Calculated properties

AlN: AlN with 1 C, 1 Sc and 3 H added, and 1 Al removed, structure b9e6d2
functional: PBEsol
energy referenced to the starting point: -3.21 eV

HfO2: monoclinic HfO2 with 1 Ag, 2 N and 1 H added, and 3 O removed, structure fe21e2
functional: PBEsol
energy referenced to the starting point: -0.41 eV

SiC: 4H-SiC with 3 O added and 1 C removed, in charge state +2, structure 026ef9
functional: r2SCAN
energy referenced to the starting point: -2.60 eV

Si: silicon with 1 C, 1 P and 1 H added, and 1 Si removed, in charge state +2, structure 2e40f3
functional: PBEsol
energy referenced to the starting point: -1.96 eV

Al2O3: α-Al2O3 with 1 Hf and 1 Mg added, and 3 Al removed, in charge state −1, structure ec9b35
functional: PBEsol
energy referenced to the starting point: -0.46 eV

In2O3: In2O3 with 3 O removed, in charge state +2, structure 6d53c9
functional: PBEsol
energy referenced to the starting point: 0.51 eV

Ge: germanium with 2 C added and 3 Ge removed, structure c4e0d2
functional: PBEsol
energy referenced to the starting point: 0.00 eV

MoSe2: monolayer MoSe2 with 3 O and 1 H added, and 1 Se removed, structure 0e8b10
functional: PBEsol
energy referenced to the starting point: -4.05 eV

Cu: the Cu(111) surface with 1 Cu, 2 O and 1 S added, structure 8ed00f
functional: PBEsol
energy referenced to the starting point: -0.77 eV

GaN: GaN with 1 C, 1 Si and 2 H added, and 1 Ga removed, in charge state +2, structure edd58b
functional: PBEsol
energy referenced to the starting point: -4.14 eV

SiO2: α-quartz with 1 C and 3 N added, and 2 O removed, structure 86bad6
functional: PBEsol
energy referenced to the starting point: -0.07 eV

ZrO2: monoclinic ZrO2 with 2 O, 1 Si and 1 H added, and 1 Zr removed, in charge state −1, structure 03f51e
functional: PBEsol
energy referenced to the starting point: 0.30 eV